First-principles data

We ran HSE06 ΔSCF on r2SCAN+rVV10 geometries on a C atom (in a molecule with no bond to the surface; bonded to H and 2 C) of intact adsorbed 2,2,6,6-tetramethyl-3,5-heptanedione (enol) on α-cristobalite SiO$_{2}$ (101) with silanol number α$_{OH}$ = 4.9 nm⁻² (single silanols) (coverage 0.61 × 10¹⁴ cm⁻²) (remark: its lab check passed, but had no case like this) and found that its C 1s core-level binding energy (CLBE, from the surface's pre-adsorption vacuum level, aligned to one measured peak) is 290.22 eV.